Calculated properties

compound; case; functional; remark; result
O vacancy with added H near the Al2O3/As-terminated In0.5Ga0.5As(001) interface; depth 1.0 Å into a-Al2O3 above interface 1, the upper In0.5Ga0.5As(001) face with As termination; r2SCAN meta-GGA; "one site in one model; includes a wider rearrangement of the stack; not checked against measurements"; E_pass (vs. H2 molecules, EF at In0.5Ga0.5As midgap, exothermic if negative) 0.81 eV
an O vacancy with added 2 H near the interface of Al2O3 on Ge(001); 0.4 Å into the amorphous Al2O3 from interface 1, the upper (001) face of Ge against Al2O3; HSE06 hybrid DFT; "one site in one model; the passivant doesn't stay bonded at the defect; not checked against measurements"; E(products) − E(reactants) for passivation by atom exchange with molecular H2, with εF at germanium midgap -1.19 eV
an O vacancy with added 2 H near the interface of amorphous Al2O3 on β-Ga2O3(-201); 3.3 Å into the β-Ga2O3 from interface 1; r2SCAN meta-GGA; "one site in one model; includes a wider rearrangement of the stack; its depth differs with its charge; not checked against measurements"; passivation reaction energy (negative if exothermic) exchanging atoms with H2 molecules (Fermi level at mid-gap of β-Ga2O3) -1.23 eV
O-deficient site (V_O) with 2 H added, close to the a-La2O3/a-SiO2 interface; 0.5 Å into the a-La2O3 from interface 1; HSE06 hybrid DFT; "one site in one model; a nearby site is lower; a lower state of another sort isn't counted; includes a wider rearrangement of the stack; a lower structure may be missing; the passivant doesn't stay bonded at the defect; an unsure charge correction; not checked against measurements"; ΔE_pass relative to H2 molecules, EF at mid-gap of a-La2O3 (negative = exothermic) -1.70 eV
O on N's site with added H near the interface of Al2SiO5 on GaN(0001); at a depth of 4.1 Å in GaN, measured from interface 1 between its Ga face (0001) and Al2SiO5; HSE06 hybrid DFT; "one site in one model; its depth differs with its charge; not checked against measurements"; E_pass (vs. H2 molecules, EF at GaN midgap, exothermic if negative) 0.63 eV
O dangling bond (backed by one Ge) with added H near the interface of GeO2 on Ge(111); 5.3 Å into the a-GeO2 from interface 2; HSE06 hybrid DFT; "one site in one model; a lower structure may be missing; not checked against measurements"; E(products) − E(reactants) for passivation by atom exchange with molecular H2, with εF at germanium midgap -2.21 eV
O on C's site with added H near the interface of nitrided SiO2 on the polar faces of 4H-SiC; 0.9 Å into the 4H-SiC from interface 1, the Si face, (0001), of 4H-SiC against nitrided SiO2; r2SCAN meta-GGA; "one site in one model; not checked against measurements"; ΔEr for passivation at EF = (Ec + Ev)/2 of 4H-SiC (atoms exchanged with H2 molecules, negative = exothermic) -0.29 eV
defect complex of C_O and H near the interface of amorphous Al2O3 on amorphous InGaZnO4; 2.8 Å into the a-InGaZnO4 from interface 1; r2SCAN meta-GGA; "one site in one model; includes a wider rearrangement of the stack; an unsure charge correction; the passivant doesn't stay bonded at the defect; its depth differs with its charge; not checked against measurements"; ΔE_pass relative to H2 molecules, EF at mid-gap of a-InGaZnO4 (negative = exothermic) -1.27 eV
defect complex of N_O and H near the interface of amorphous HfO2 on amorphous In3GaZn2O8; 0.5 Å into the a-In3GaZn2O8 from interface 1; r2SCAN meta-GGA; "one site in one model; includes a wider rearrangement of the stack; not checked against measurements"; ΔE_pass relative to H2 molecules, EF at mid-gap of a-In3GaZn2O8 (negative = exothermic) -1.98 eV
N on Si's site with added H near the interface of pseudomorphic Si0.75Ge0.25 on Si(001); at a depth of 3.1 Å in the Si0.75Ge0.25 from interface 1; HSE06 hybrid DFT; "one site in one model; not checked against measurements"; E_pass (vs. H2 molecules, EF at Si0.75Ge0.25 midgap, exothermic if negative) -0.69 eV
V_S–H pair near the amorphous HfO2/1L MoS2 heterointerface; defect depth 1.5 Å from interface 1, host monolayer MoS2; HSE06+D3(BJ); "one site in one model; the passivant doesn't stay bonded at the defect; its depth differs with its charge; not checked against measurements"; passivation reaction energy (negative if exothermic) exchanging atoms with H2 molecules at a Fermi level at mid-gap of monolayer MoS2 -1.62 eV
V_N–2H complex near the interface of Si3N4 on the polar GaN faces; at a depth of 1.4 Å in GaN, measured from interface 1 between its Ga face (0001) and Si3N4; HSE06 hybrid DFT; "one site in one model; the passivant doesn't stay bonded at the defect; its depth differs with its charge; not checked against measurements"; E_pass (vs. H2 molecules, EF at GaN midgap, exothermic if negative) -0.50 eV